First-principles data

orthorhombic NdGaO3; PBEsol (remark: the highest polar mode's); TO phonon frequency at Γ: 578 1/cm
sylvite (KCl); r²SCAN-L; TO phonon frequency at Γ: 149 1/cm; vs experiment: zone-centre TO phonon = 142 cm⁻¹ (infrared reflectivity oscillator fit)
chalcopyrite CuGaS2 (I-42d); LDA (remark: the highest polar mode's); TO phonon frequency at Γ: 367 1/cm
orthorhombic YFeO3; PBE+D3 (remark: the highest polar mode's); TO phonon frequency at Γ: 523 1/cm
zinc blende ZnS; PBE; TO phonon frequency at Γ: 260 1/cm; vs experiment: zone-centre TO phonon = 274 cm⁻¹ (zincblende, 298 K, Raman scattering)
anatase (TiO2); PBE0 (remark: the highest polar mode's); TO phonon frequency at Γ: 425 1/cm
LiH (Fm-3m); vdW-DF3-opt2; TO phonon frequency at Γ: 589 1/cm; vs experiment: zone-centre TO phonon = 583.97 cm⁻¹
fluorite-type SrF2; HSEsol; TO phonon frequency at Γ: 221 1/cm; vs experiment: zone-centre TO phonon = 219 cm⁻¹ (fluorite, 298 K)